Simulation summary

When AgGd₅S₈ in I4̄ is calculated with r²SCAN, the Ag 4d orbital occupancy per atom is 9.9, the normalized first moment of the occupied Ag 4d projected density of states about the VBM is -2.86 eV, the Gd 5d orbital occupancy per atom is 1.8, the Gd 4f orbital occupancy per atom is 7.1, the normalized first moment of the occupied Gd 4f projected density of states about the VBM is -4.77 eV and the S 3p orbital occupancy per atom is 4.7. When CuTe2Cl in P21/c is calculated with HSE06, the calculated bandgap is 1.20 eV. Experimentally, it has an optical gap of 1.2 eV (single crystal, 298 K, spectral reflectance). When Ag2HgSCl2 in Cmc21 is calculated with r2SCAN+rVV10, the splitting of the top two valence bands is 0.19 eV. When Ba₃IrNdO₆ in R3̄c is calculated with r²SCAN (remark: 4f levels left out), the calculated bandgap is 2.02 eV. We ran r²SCAN on Sc3Ru3Ga2B in P-62m and found that its V/N is 15.0 A^3/atom. When AsCdK in P4/nmm is calculated with r2SCAN+rVV10, the incompressibility is 33 GPa. When PdPt8 in I4/mmm is calculated with r²SCAN, the V/N is 15.3 A^3/atom. When Br₈Fe₂Hg in C2/m is calculated with HSE06, the largest sphere-integrated Fe moment magnitude is 3.90 μ_B and the largest sphere-integrated Br moment magnitude is 0.18 μ_B.